Simulation summary

With PET-OMat-S (machine-learned potential), we obtain for AsGe2Ni4SbY2 (Amm2, #38) a modulus of rigidity (Hill average) of 39.31 GPa, a Young's modulus (Voigt–Reuss–Hill average) of 105.2 GPa, a highest Γ-point phonon frequency of the simulation cell of 264.7 1/cm, an alloy formation enthalpy from the I4mm parent compounds YNi2GeAs and YNi2GeSb of -1.480 meV atom⁻¹, a Poisson's ratio νH in the Hill approximation of 0.338 and a speed of sound (longitudinal, polycrystalline) of 4.670 km/s.
Calculations on AlGe (P-1, #2) with HSEsol (remark: doubtful) yield a theoretical smallest direct gap of 0.963 eV.